Simulation summary

## Cl-covered Si(001)-2×1, reaction SiH4(g) + Cl* → H* + SiH3Cl(g) (exchange with a surface group; the two bonds swap partners) at a surface Si atom, 2.36 nm² cell
r2SCAN+rVV10 results
transition-state interatomic distance of the H–Si bond made in the reaction: 1.62 Å
transition-state interatomic distance of the Si–Cl bond made in the reaction: 2.46 Å
TS bond length of the H–Si bond that is cleaved: 1.71 Å
TS bond length of the Si–Cl bond that is cleaved: 2.42 Å
lower-bound estimate of the transition structure's imaginary frequency: 319 1/cm